Within HSE06 on r2SCAN geometries, a Ga atom (bonded to 4 O; 3.17 Å from the defect) at interstitial H (charge -1; as H on metal; nearest metals Zn at 1.6 Å, In at 1.8 Å, Zn at 3.0 Å, Ga at 3.2 Å and In at 3.3 Å) in amorphous InGaZnO4 (cooled at 270 K/ps) (remark: such values missed their lab check; a learned potential made the glass; usually not the lowest form at this charge; includes a lasting rearrangement of the glass) is found to have a quadrupole coupling C_Q of ⁷¹Ga of -22.0 MHz.